DFT results

Compound; Symmetry; Case; Functional; Net spin moment of the cell [μB]; Largest spin moment on one atom [μB]
ordered Ga₀.₅Al₀.₅N; P3m1; carbon replacing nitrogen (C_N) (next to 3 Al and 1 Ga), 1-in-18 replacement; DFT (PBEsol); 0.999; 0.228